Simulation summary

Within ωB97M-V//ωB97X-D3(BJ), the reactant complex of the gas-phase ligand exchange Ti(CH3)Cl3 + Al(N(CH3)2)3 → Ti(N(CH3)2)(CH3)Cl2 + Al(N(CH3)2)2Cl (singlet state) (remark: not checked against measurements) is found to have a ΔH(298 K) relative to separated reactants of -72.3 kJ/mol.
the gas-phase GeCl(CH3)3···Al(CH3)3 adduct formed prior to ligand exchange to Ge(CH3)4 and Al(CH3)2Cl (singlet state) was studied in r²SCAN-D4//ωB97X-D3(BJ) (remark: not checked against measurements), where its ΔH(298 K) relative to separated reactants equals -42.7 kJ/mol.
the entrance-channel complex of the gas-phase In(CH3)3 + Br → In(CH2)(CH3)2 + HBr abstraction (spin doublet) was studied in r²SCAN-D4//ωB97X-D3(BJ) (remark: not checked against measurements), where its ΔH(298 K) relative to separated reactants equals -158.7 kJ/mol.
Within PBE0-D3(BJ)//ωB97X-D3(BJ), the gas-phase BHBr2···AlH3 adduct formed prior to ligand exchange to BH2Br and AlH2Br (singlet state) (remark: not checked against measurements) is found to have a ΔH(298 K) relative to separated reactants of -107.9 kJ/mol.
a gas-phase ligand-exchange intermediate (reactants Hf(CH3O)4 + SiH2Cl2, products Hf(CH3O)3Cl + SiH2ClOCH3) (singlet state, old and new bonds both present) was studied in PW6B95-D3(BJ)//ωB97X-D3(BJ) (remark: not checked against measurements), where its ΔH(298 K) relative to separated reactants equals -34.8 kJ/mol.
the reactant complex of the gas-phase ligand exchange Si(CH3)3(OCH3) + Al(CH3)3 → Si(CH3)4 + Al(CH3O)(CH3)2 (singlet) was studied in r²SCAN-D4//ωB97X-D3(BJ) (remark: not checked against measurements), where its ΔH(298 K) relative to separated reactants equals -81.1 kJ/mol.
Within PBE0-D3(BJ)//ωB97X-D3(BJ), the pre-reaction complex of the gas-phase protolysis TaBr3F2 + HF → TaBr2F3 + HBr (singlet state) (remark: not checked against measurements) is found to have a ΔH(298 K) relative to separated reactants of -24.7 kJ/mol.
the reactant complex of the gas-phase abstraction Rh(EtCp)(CO)2 + F → Rh(cyclo[C(CHCH3)CHCHCHCH])(CO)2 + HF (spin doublet) was studied in ωB97M-V//ωB97X-D3(BJ) (remark: not checked against measurements), where its ΔH(298 K) relative to separated reactants equals -199.2 kJ/mol.
Within r²SCAN-D4//ωB97X-D3(BJ), the reactant complex of the gas-phase ligand exchange CuCl + Si(CH3)3(N(CH3)2) → Cu(N(CH3)2) + SiCl(CH3)3 (singlet state) (remark: not checked against measurements) is found to have a ΔH(298 K) relative to separated reactants of -195.4 kJ/mol.
the product complex of the gas-phase protolysis AlHF2 + H2 → AlH2F + HF (singlet) was studied in PW6B95-D3(BJ)//ωB97X-D3(BJ) (remark: not checked against measurements), where its ΔH(298 K) relative to separated reactants equals 124.5 kJ/mol.
an intermediate of the gas-phase ligand exchange Co(Me-amd)2 + Al(CH3)3 → Co(Me-amd)(CH3) + Al(Me-amd)(CH3)2 (quartet, with both the old and the new bonds; Me-amd: N,N'-dimethylacetamidinate) was studied in PBE0-D3(BJ)//ωB97X-D3(BJ) (remark: not checked against measurements), where its ΔH(298 K) relative to separated reactants equals -145.2 kJ/mol.
the reactant complex of the gas-phase oxidative addition Rh(hfac)(CO) + N2H4 → Rh(hfac)(NH2)2(CO) (singlet; hfac: hexafluoroacetylacetonate) was studied in r²SCAN-D4//ωB97X-D3(BJ) (remark: not checked against measurements), where its ΔH(298 K) relative to separated reactants equals -201.3 kJ/mol.
Within r²SCAN-D4//ωB97X-D3(BJ), the product complex of the gas-phase ligand exchange Ta((CH3)3CN)(N(CH3)2)3 + Al(CH3)2Cl → Ta((CH3)3CN)(N(CH3)2)2Cl + Al(N(CH3)2)(CH3)2 (singlet state) (remark: not checked against measurements) is found to have a ΔH(298 K) relative to separated reactants of -190.2 kJ/mol.
Within PBE0-D3(BJ)//ωB97X-D3(BJ), the reactant complex of the gas-phase silylation Ir(acac)(CO)2 + Si2Cl6 → Ir(SiCl3)(CO)2 + SiCl3OC(CH3)(CHC(CH3)(O)) (singlet; acac: acetylacetonate) (remark: not checked against measurements) is found to have a ΔH(298 K) relative to separated reactants of -22.8 kJ/mol.
Within PBE0-D3(BJ)//ωB97X-D3(BJ), the reactant complex of the gas-phase protolysis Cu(dmap)2 + HCOOH → Cu(HCOO)(dmap) + Hdmap (doublet; Hdmap: 1-dimethylamino-2-propanol, dmap: 1-dimethylamino-2-propoxide) (remark: not checked against measurements) is found to have a ΔH(298 K) relative to separated reactants of -73.3 kJ/mol.
Within r²SCAN-D4//ωB97X-D3(BJ), the entrance-channel complex of the gas-phase WCl5 + c-(OSiH2OSiH2OSiH2OSiH2) → W(OSiH2OSiH2OSiH2OSiH2Cl)Cl4 reaction (doublet; second reactant: a molecular model of a siloxane ring of four Si; surface modeled: silica) (remark: not checked against measurements; strong spin-orbit coupling is left out) is found to have a ΔH(298 K) relative to separated reactants of -36.0 kJ/mol.
the entrance-channel complex of the gas-phase Ta(CH3)3Cl2 + H → Ta(CH2)(CH3)2Cl2 + H2 abstraction (spin doublet) was studied in PBE0-D3(BJ)//ωB97X-D3(BJ) (remark: not checked against measurements), where its ΔH(298 K) relative to separated reactants equals -1.4 kJ/mol.
Within PBE0-D3(BJ)//ωB97X-D3(BJ), the product complex of the vapor-phase ligand exchange Pt(C5H7O2)2 + BCl3 → Pt(C5H7O2)Cl + BCl2OC(CH3)(CHC(CH3)(O)) (singlet; acac: acetylacetonate) (remark: not checked against measurements) is found to have a ΔH(298 K) relative to separated reactants of -137.0 kJ/mol.
an intermediate of the gas-phase ligand exchange W(CH3)6 + Zn(C2H5)2 → W(C2H5)(CH3)5 + Zn(C2H5)(CH3) (singlet, with both the old and the new bonds) was studied in PBE0-D3(BJ)//ωB97X-D3(BJ) (remark: not checked against measurements), where its ΔH(298 K) relative to separated reactants equals -2.0 kJ/mol.
Within r²SCAN-D4//ωB97X-D3(BJ), the product complex (PC) for the ligand exchange WBr5(g) + AlH(CH3)2(g) → WHBr4(g) + Al(CH3)2Br(g) (spin doublet) (remark: not checked against measurements; strong spin-orbit coupling is left out) is found to have a ΔH(298 K) relative to separated reactants of -166.0 kJ/mol.
Within r²SCAN-D4//ωB97X-D3(BJ), the product complex of the gas-phase protolysis WH2Cp2 + CH3SH → WH2(CH3S)Cp + CpH (singlet state) (remark: not checked against measurements) is found to have a ΔH(298 K) relative to separated reactants of 12.7 kJ/mol.
the entrance-channel complex of the gas-phase Ga(C2H5)3 + Cl → Ga(C2H4)(C2H5)2 + HCl abstraction (spin doublet) was studied in ωB97M-V//ωB97X-D3(BJ) (remark: not checked against measurements), where its ΔH(298 K) relative to separated reactants equals -206.6 kJ/mol.
the product complex of the gas-phase protolysis Ru(Me-amd)2(CO)2 + CH3OH → Ru(Me-amd)(CH3O)(CO)2 + HMe-amd (singlet; HMe-amd: N,N'-dimethylacetamidine, Me-amd: N,N'-dimethylacetamidinate) was studied in PBE0-D3(BJ)//ωB97X-D3(BJ) (remark: not checked against measurements), where its ΔH(298 K) relative to separated reactants equals -48.5 kJ/mol.
the product complex formed when Sc(N(CH3)2)3 is protonolyzed by N2H4 in the gas phase to Sc(N(CH3)2)2(NH2NH) and HN(CH3)2 (singlet state) was studied in PBE0-D3(BJ)//ωB97X-D3(BJ) (remark: not checked against measurements), where its ΔH(298 K) relative to separated reactants equals -154.5 kJ/mol.
the reactant complex of the gas-phase insertion Pt(CH3)2(cod) + SiHCl → Pt(SiHClCH3)(CH3)(cod) (singlet; cod: 1,5-cyclooctadiene) was studied in PBE0-D3(BJ)//ωB97X-D3(BJ) (remark: not checked against measurements), where its ΔH(298 K) relative to separated reactants equals -104.2 kJ/mol.
Within PW6B95-D3(BJ)//ωB97X-D3(BJ), the reactant complex of the gas-phase oxidative addition NbHCp2 + SiH2Cl2 → NbH2(SiHCl2)Cp2 (triplet) (remark: not checked against measurements) is found to have a ΔH(298 K) relative to separated reactants of -22.9 kJ/mol.
the entrance-channel complex for gas-phase formation of SiH2ClSiHI2 from SiH2I2 and SiHCl by insertion (singlet state) was studied in ωB97M-V//ωB97X-D3(BJ) (remark: not checked against measurements), where its ΔH(298 K) relative to separated reactants equals -27.9 kJ/mol.
an intermediate of the gas-phase ligand exchange NbI5 + Al(C2H5)3 → Nb(C2H5)I4 + Al(C2H5)2I (singlet, with both the old and the new bonds) was studied in PBE0-D3(BJ)//ωB97X-D3(BJ) (remark: not checked against measurements), where its ΔH(298 K) relative to separated reactants equals -64.3 kJ/mol.
Within PW6B95-D3(BJ)//ωB97X-D3(BJ), the reactant complex of the gas-phase ligand exchange SiH2Br2 + AlH3 → SiH3Br + AlH2Br (singlet) (remark: not checked against measurements) is found to have a ΔH(298 K) relative to separated reactants of -38.1 kJ/mol.
the RhCl(PF3)2···CH3CH(CH3)OH reactant complex on the gas-phase protonolysis pathway to Rh(CH3CH(CH3)O)(PF3)2 + HCl (singlet state) was studied in ωB97M-V//ωB97X-D3(BJ) (remark: not checked against measurements), where its ΔH(298 K) relative to separated reactants equals -123.2 kJ/mol.
the entrance-channel complex for gas-phase formation of Mo(SiF2I)I3 from MoI4 and SiF2 by insertion (triplet state) was studied in PBE0-D3(BJ)//ωB97X-D3(BJ) (remark: not checked against measurements), where its ΔH(298 K) relative to separated reactants equals -18.8 kJ/mol.
the product complex (PC) for the abstraction RuCl2(CO)3(g) + CH3(g) → RuCl(CO)3(g) + CH3Cl(g) (spin doublet) was studied in r²SCAN-D4//ωB97X-D3(BJ) (remark: not checked against measurements), where its ΔH(298 K) relative to separated reactants equals -70.8 kJ/mol.